| Compound | Theory | Remark | H(products) − H(reactants) at 298 K [kJ mol⁻¹] | ΔG_r at 1 bar and 100 °C [kJ mol⁻¹] | ΔG_r at 1 bar and 200 °C [kJ mol⁻¹] | ΔG_r at 1 bar and 300 °C [kJ mol⁻¹] | ΔG_r at 1 bar and 400 °C [kJ mol⁻¹] |
|---|---|---|---|---|---|---|---|
| addition reaction MoO2Br2 + NH3 → Mo(NH2O)(OH)Br2 in the gas phase | ωB97M-V//ωB97X-D3(BJ) | not checked against measurements | 157.8 | 206.4 | 219.8 | 233.1 | 246.3 |